First-principles data

Calculations on HgSnBi2 (101) [I-42d, tetragonal] with RPBE (remark: relaxed again to a volume 11% larger than its try's) yield an adsorption energy of H by RPBE of 0.08 eV. Calculations on LiMgVO4 [Cmcm, orthorhombic] with r2SCAN+rVV10 yield a bulk modulus of 108 GPa. With DFT (r2SCAN), we obtain for CdIn2SnP4 (001) [I-42m, tetragonal] (remark: may be polar) a surface energy of 0.84 J/m². With r2SCANh, we obtain for SrAg8Cd15Al8S32 [I-4, tetragonal] an energy of formation of -0.94 eV per atom. With r2SCAN+rVV10, we obtain for Ag2HgGeTe2S2 [C2, monoclinic] an energy of formation of -0.17 eV per atom. Calculations on Hf4BN3 [R-3m, rhombohedral] with DFT (r2SCAN) yield a net moment of 0.00 μB per atom. Calculations on the (10-11) surface of ScNi6Ge4 [R-3m] with DFT (r2SCAN) (remark: on (10−11), C next to Ni, O to Ni and Sc) yield an energy of CO2's fragments side by side in r2SCAN of -1.24 eV. With DFT (r2SCAN), we obtain for Zr3Mn8Al [P3m1, trigonal] an energy of formation of -0.16 eV per atom. With r2SCAN+rVV10, we obtain for Cu4ZrTe4 [P-43m, cubic] a shear modulus of 27 GPa and a Young's modulus of 70 GPa. With DFT (r2SCAN), we obtain for ThTaN3 [Pnma, orthorhombic] an electronic permittivity by r2SCAN of 11.74. Calculations on RhBiSb [P21/c, monoclinic] with DFT (r2SCAN) yield a volume of 23.5 Å³ per atom. Calculations on K2GeSe4 [P21/c, monoclinic] with r2SCAN+rVV10 yield an energy of formation of -0.88 eV per atom. In the lab, ZnSe (F-43m) shows a band gap of 2.8 eV (0 K). Calculations on zinc-blende ZnSe [F-43m, cubic] with DFT (r2SCAN) yield a theoretical band gap of 1.85 eV. Calculations on the (201) surface plane of Ni2CrO2(BO3) [Pbam, orthorhombic] with r2SCAN+U yield an ionization potential of 5.00 eV. With DFT (r2SCAN), we obtain for V5P3N [P63/mcm, hexagonal] a bulk modulus of 198 GPa. With DFT (r2SCAN), we obtain for La5Sn3C (11-20) [P63/mcm, hexagonal] a work function of 3.78 eV. Calculations on AgSn2As3 [Imm2, orthorhombic] (no spin) with r2SCAN+rVV10 yield a volume of 27.4 Å³ per atom. Calculations on PrIrBr [P-3m1, trigonal] with r2SCAN+D4 yield a shear modulus of 16 GPa and a Young's modulus of 42 GPa. Calculations on CeSiO (10-14) [R-3m, rhombohedral] with DFT (r2SCAN) yield a surface energy of 0.75 J/m². Calculations on CoGa14AlO24 [P1, triclinic] with DFT (r2SCAN) yield a volume of 10.3 Å³ per atom. Calculations on Hg8Cd7PdO16 (20-1) [C2/m, monoclinic] with DFT (r2SCAN) (remark: may be polar) yield a surface energy of 0.44 J/m². Calculations on Zn12Ge5SiO24 (01-1) [P1, triclinic] with DFT (r2SCAN) yield a surface energy of 1.11 J/m². Calculations on InSbSe [Pbam] with r2SCAN+rVV10 yield a bulk modulus of 24 GPa. Calculations on the (001) surface of Ag2HgGeTe4 [I-42m] with r2SCAN+rVV10 yield a surface energy of 0.33 J/m².